Computed values

| crystal | space group | theory | reciprocal of the direction-averaged inverse hole effective mass [m_0] |
|---|---|---|---|
| MgZn2Cd2O5 | Cm | PBE+D3 | 0.352 |